Compound, System, Theory, Remark, Result
"CF2/hydroxylated α-Al2O3(0001), bridging OH density 15.3 nm⁻²", molecularly adsorbed at 0.73 per nm², ωB97M-V//r2SCAN+rVV10, not checked against measurements, adsorbate binding energy Eb (more negative = stronger binding) -0.49 eV
InGaZnO4 with an amorphous structure, "O atom (bonded to 1 In, 1 Ga and 2 Zn; 3.38 Å from the defect) at interstitial H (charge -1; as H on metal; nearest metals Zn at 1.6 Å, In at 1.9 Å, Zn at 2.6 Å, Ga at 3.0 Å and In at 3.3 Å)", r2SCAN, such values missed their lab check; a learned potential made the glass; usually not the lowest form at this charge, ¹⁷O quadrupole coupling C_Q (eQV_zz/h) 3.28 MHz; asymmetry parameter of the nuclear quadrupole interaction 0.79